Simulation summary

[optB88-vdW//rev-vdW-DF2] NH2(a) → NH(a) + H(a) on the Mo(110) facet (remark: not checked against measurements): ΔE of reaction with adsorbates at infinite separation = -0.89 eV
[HSE06-D3(BJ)//r²SCAN+rVV10] a-SiO2 (4.1 OH/nm²), reaction [C8H11O2Si]* + Ru(tmm)(CO)3 → [C8H11O2Si]Ru(tmm)(CO)2* + CO (Ru(tmm)(CO)3 = tricarbonyl(trimethylenemethane)ruthenium) at a full inhibitor layer of trimethoxy(phenyl)silane (bound by SiPh(OMe)3 + H* → SiC8H11O2* + CH4O; 2.1 per nm²), less one molecule per cell,, slab cell with a surface area of 1.45 nm² (remark: not checked against measurements; one patch of a glass that a learned potential made; the reference layer relaxed to a lower form; the slab has a lower form): ΔE_rxn (separated reactants → adsorbed products) = 1.33 eV
[rev-vdW-DF2] the reaction CH3CH2OH* + F* → CH3CH2O* + HF* on Ru(0001) (remark: not checked against measurements): ΔE of reaction with adsorbates at infinite separation = 0.04 eV
[rev-vdW-DF2] the reaction CH3CO* → CH3C* + O* on Rh(111) (remark: not checked against measurements): ΔE of reaction with adsorbates at infinite separation = -0.38 eV
[optB88-vdW//rev-vdW-DF2] Ir(CH2CHCH2)(a) → Ir(CH2CHCH)(a) + H(a) on the Ir(111) facet (remark: this method puts whole depositions too far uphill): ΔE of reaction with adsorbates at infinite separation = 0.33 eV
[rev-vdW-DF2//r²SCAN+rVV10] amorphous HfO2 with 6.7 OH per nm², reaction Ru(dmpd)2 → Ru(dmpd)* + dmpd* (Ru(dmpd)2 = bis(2,4-dimethylpentadienyl)ruthenium), 1.19 nm² cell (remark: not checked against measurements; one patch of a glass that a learned potential made; other bonds change too): ΔE_rxn (separated reactants → adsorbed products) = 1.45 eV
[rev-vdW-DF2//r²SCAN+rVV10] clean Cu(111), reaction [C6H6N]* + RuCp2 → C5H5* + [C6H6N]Ru(C5H5) (RuCp2 = bis(cyclopentadienyl)ruthenium) at a full inhibitor layer of aniline (bound by aniline → C6H6N* + ½ H2; 5.4 per nm²), slab cell with a surface area of 1.48 nm² (remark: not checked against measurements; a surface atom is drawn up, over an unknown barrier): overall reaction energy, separated reactants to separated products = 3.34 eV
[optB88-vdW//r²SCAN+rVV10] clean W(110), reaction Hf(NMe2)4 → C8H23HfN4* + H* (by C-H scission; Hf(NMe2)4 = tetrakis(dimethylamido)hafnium) at a full inhibitor layer of butanal (bound by butanal → C4H7O* + ½ H2; 4.0 per nm²), slab cell with a surface area of 1.48 nm² (remark: not checked against measurements; a product has no bond to the surface, and might desorb): ΔE_rxn (separated reactants → adsorbed products) = -0.21 eV
[RPBE//rev-vdW-DF2] elementary step CH2OH* + * → CHOH* + H* on θ-CuAl2(001) with Al termination (remark: not checked against measurements): ΔE of reaction with adsorbates at infinite separation = 0.13 eV
[rev-vdW-DF2//r²SCAN+rVV10] Si(111) with a full layer of H, one on each top Si atom, etch step (*Si)2SiF2 + H2O2(g) → (*Si)SiF2(OH) + *Si(OH) (H2O2 breaking the Si-Si back bond; once the site has reacted with 1 HF), A = 1.15 nm² per surface cell (remark: not checked against measurements): E(product) − E(separated reactants) = -4.41 eV